Calculated properties

formula & symmetry & theory & near-Fermi-level density of states (DOS, window half-width ≈ 0.4 eV) [states/eV per atom] \\
\hline
tetragonal NbRuPt$_{2}$ & No. 123 & TASK & 0.533 \\